Calculated properties

## Tl2ScNpS4 in P2/m
r²SCAN+rVV10 results
mean electron effective mass: 1.00 m_e

## ZrAuSb2 in Amm2
DFT-r2SCAN results
plasma frequency: 5.63 eV
rms Fermi velocity: 6.82 ×10⁵ m/s
resistivity times mean free path: 11.6 ×10⁻¹⁶ Ω m²
lowest plasma frequency: 5.25 eV
highest plasma frequency: 6.11 eV
resistivity times mean free path along best axis: 9.33 ×10⁻¹⁶ Ω m²